Calculated properties

| Compound | Space group | Case | Method | Remark | Result |
|---|---|---|---|---|---|
| Ge3Si3N8 | R3, No. 146 | - | MACE-MPA-0 (machine-learned potential) | - | lowest optical phonon at the zone centre (negative if imaginary) 167.9 cm⁻¹ |
| PbSnTe2 | R-3m, No. 166 | - | PBEsol | - | lowest optical phonon at the zone centre (negative if imaginary) 38.25 cm⁻¹ |
| TaVMoC3 | P3m1, No. 156 | - | MACE-MPA-0 (machine-learned potential) | - | lowest optical phonon at the zone centre (negative if imaginary) 54.12 cm⁻¹ |
| gamma-InSe | - | under uniaxial strain of -3% in the [0001] direction, other dimensions fixed | PBE+D3(BJ) | - | lowest optical phonon at the zone centre (negative if imaginary) 40.13 cm⁻¹ |
| anatase TiO2 | - | sheared by +3% between the [100] and [001] axes | PET-OMat-S (machine-learned potential) | - | lowest optical phonon at the zone centre (negative if imaginary) 101.6 cm⁻¹ |
| SnSi3 | P-4m2 | -3% biaxial strain in the (001) plane | LDA | - | lowest optical phonon at the zone centre (negative if imaginary) 88.31 cm⁻¹ |
| TiWRu2 | P4/mmm, No. 123 | - | MACE-MPA-0 (machine-learned potential) | - | lowest optical phonon at the zone centre (negative if imaginary) 98.88 cm⁻¹ |
| Cu2WS4 | - | atomically thin sheet, uniaxially strained in-plane by +2%, normal to a shortest lattice vector | PET-OMat-S (machine-learned potential) | - | lowest optical phonon at the zone centre (negative if imaginary) 90.10 cm⁻¹ |
| WMoS2Se2 | Cm, No. 8 | ε_[010] = +0.8%, uniaxial | PBE+D3(BJ) | - | lowest optical phonon at the zone centre (negative if imaginary) 115.0 cm⁻¹; mean electronic relative permittivity 13.21; long-wavelength refractive index (mean over directions) 3.634 |
| GeSi2 | P3m1, No. 156 | - | PET-OMat-S (machine-learned potential) | - | lowest optical phonon at the zone centre (negative if imaginary) 75.33 cm⁻¹ |
| Y2ZrO5 | C2/c, No. 15 | - | PBE | - | lowest optical phonon at the zone centre (negative if imaginary) 94.10 cm⁻¹ |
| SrVSb2 | I4/mmm, No. 139 | - | PET-OMat-S (machine-learned potential) | not the ground state | lowest optical phonon at the zone centre (negative if imaginary) -47.34 cm⁻¹ |
| ZrSiO4 | Cmmm, No. 65 | constrained to the ZrGeO4 lattice | PBEsol | - | lowest optical phonon at the zone centre (negative if imaginary) 71.80 cm⁻¹ |
| LiAu2 | P-3m1, No. 164 | - | PET-OMat-S (machine-learned potential) | - | lowest optical phonon at the zone centre (negative if imaginary) 31.55 cm⁻¹ |
| PdCo2Si6 | P-3m1, No. 164 | - | MACE-MPA-0 (machine-learned potential) | - | lowest optical phonon at the zone centre (negative if imaginary) 66.79 cm⁻¹ |
| Mg3Zn3W2N8 | Pm, No. 6 | - | SevenNet-l3i5 (machine-learned potential) | - | lowest optical phonon at the zone centre (negative if imaginary) 95.07 cm⁻¹ |
| YScAl2O6 | I-42m, No. 121 | - | SevenNet-l3i5 (machine-learned potential) | - | lowest optical phonon at the zone centre (negative if imaginary) -231.3 cm⁻¹ |
| SnSi2Ge3 | I-4m2, No. 119 | under biaxial strain of +1.5% in the (001) plane | PBEsol | - | lowest optical phonon at the zone centre (negative if imaginary) 64.14 cm⁻¹ |
| zincblende GaN | F-43m, No. 216 | under uniaxial strain of +2.4% in the [001] direction, other dimensions fixed | GFN1-xTB (tight binding) | - | lowest optical phonon at the zone centre (negative if imaginary) 393.6 cm⁻¹ |
| Mg2ZnO3 | P-3m1, No. 164 | under biaxial strain of -2% in the (0001) plane | LDA | - | lowest optical phonon at the zone centre (negative if imaginary) 153.3 cm⁻¹ |
| LiScO2 | I4_1/amd, No. 141 | - | PBEsol | - | lowest optical phonon at the zone centre (negative if imaginary) 148.5 cm⁻¹; mean electronic relative permittivity 4.320; long-wavelength refractive index (mean over directions) 2.078; birefringence (extraordinary less ordinary index) -0.019 |
| Co4GeSi3 | R3, No. 146 | - | SevenNet-l3i5 (machine-learned potential) | - | lowest optical phonon at the zone centre (negative if imaginary) 155.1 cm⁻¹ |
| SnGe7 | P-43m, No. 215 | - | GFN1-xTB (tight binding) | - | lowest optical phonon at the zone centre (negative if imaginary) 51.61 cm⁻¹ |
| SnCdSSe | - | sheet, -0.8% biaxial strain in its plane | PET-OMat-S (machine-learned potential) | - | lowest optical phonon at the zone centre (negative if imaginary) 63.87 cm⁻¹ |
| TaWNi6 | P-6m2, No. 187 | - | PET-OMat-S (machine-learned potential) | - | lowest optical phonon at the zone centre (negative if imaginary) 94.77 cm⁻¹ |
| Hf3Ti5N8 | Pmmm | - | PET-OMAD-S (machine-learned potential) | - | lowest optical phonon at the zone centre (negative if imaginary) 112.0 cm⁻¹ |
| HfCo2 | Fd-3m | at 9 GPa | PET-OMAD-S (machine-learned potential) | - | lowest optical phonon at the zone centre (negative if imaginary) 118.7 cm⁻¹ |
| wurtzite ZnO | P6_3mc, No. 186 | under uniaxial strain of +2% in the [1-100] direction, other dimensions fixed | SevenNet-l3i5 (machine-learned potential) | - | lowest optical phonon at the zone centre (negative if imaginary) 92.69 cm⁻¹ |
| NiZnSe2 | R-3m, No. 166 | under biaxial strain of -1.6% in the (0001) plane | PET-OMat-S (machine-learned potential) | - | lowest optical phonon at the zone centre (negative if imaginary) 69.82 cm⁻¹ |
| Ba2TiRuO6 | Fm-3m, No. 225 | - | MACE-MPA-0 (machine-learned potential) | - | lowest optical phonon at the zone centre (negative if imaginary) 124.5 cm⁻¹ |
| PtIr2CoSi4 | Pm, No. 6 | - | SevenNet-0 (machine-learned potential) | - | lowest optical phonon at the zone centre (negative if imaginary) 66.49 cm⁻¹ |
| NaLiNbSe2 | P3m1, No. 156 | - | PBE+D3(BJ) | - | lowest optical phonon at the zone centre (negative if imaginary) 82.82 cm⁻¹ |